DFT results

When TaWCo9Cu [R3m] is calculated with HSE06 hybrid DFT, the volume is 12.3 Å³/atom.

We ran B3LYP on In2AlP2As [Cm] and found that its computed smallest direct gap is 1.977 eV.

When W2TiMoTe8 [P3m1] (+1.6% uniaxial strain along [1-100], other dimensions held) is calculated with r2SCAN+rVV10, the mean distance to the nearest neighbour is 2.742 Å, the shortest distance from Mo to its first shell of neighbours is 2.735 Å and the longest distance from Mo to its first shell of neighbours is 2.747 Å.

We ran rVV10 on Hf2Zr2Se7Te [Cm] (+2% uniaxial strain along [001]) and found that its volume is 27.0 Å³/atom.